Calculated properties

We ran r²SCAN+rVV10 on C20H8Br2O2 in P2_1/c and found that its conduction-band effective mass at 6° from the a axis is 2.9 m_e, its effective mass of electrons at an angle of 6° to the normal of the ab plane is 3.4 m_e and its me* along b is 3.5 m_e. When Ca2CoSbO6 in P2_1/m is calculated with r²SCAN+U, the me* along b is 5.6 m_e. When KYHgS3 in Cmcm is calculated with r²SCAN+rVV10, the effective electron mass in the c direction is 0.30 m_e, the electron m* (∥ a) is 0.33 m_e and the me* along b is 0.54 m_e. We ran r²SCAN+rVV10 on PbHgS2 in R-3m and found that its ab-plane effective electron mass is 0.48 m_e and its effective electron mass in the c direction is 0.35 m_e. We ran r²SCAN+U on LaBi3Fe4O12 in Pm and found that its me* (10° from [001]) is 4.8 m_e, its me* along b is 7.0 m_e and its me* at 10° from the (100) plane normal is 7.0 m_e. We ran DFT-r2SCAN on CsRh3S5 in C2/m and found that its effective mass of electrons at an angle of 8° to the normal of the ab plane is 0.86 m_e, its me* along b is 1.4 m_e and its conduction-band effective mass at 8° from the a axis is 8.4 m_e. We ran r²SCAN+rVV10 on KBiMgI6 in P312 and found that its ab-plane effective electron mass is 1.1 m_e and its effective electron mass in the c direction is 0.77 m_e. We ran DFT-r2SCAN on PdP2O7 in P21/c and found that its effective electron mass in the c direction is 0.51 m_e and its me* along b is 0.71 m_e. We ran r²SCAN+rVV10 on ErSCl in Pmmn and found that its electron m* (∥ a) is 0.46 m_e, its effective electron mass in the c direction is 0.82 m_e and its me* along b is 1.6 m_e. We ran r²SCAN+rVV10 on RbAgCl2 in Cmcm and found that its electron m* (∥ a) is 0.37 m_e, its effective electron mass in the c direction is 0.45 m_e and its me* along b is 0.46 m_e. When Tl2Pm2US6 in C2/m is calculated with r²SCAN+rVV10, the conduction-band effective mass at 11° from the a axis is 4.4 m_e, the me* along b is 5.3 m_e and the effective mass of electrons at an angle of 11° to the normal of the ab plane is 10 m_e. When BiRuSbO6 in P-31c is calculated with DFT-r2SCAN, the ab-plane effective electron mass is 5.5 m_e and the effective electron mass in the c direction is 43 m_e.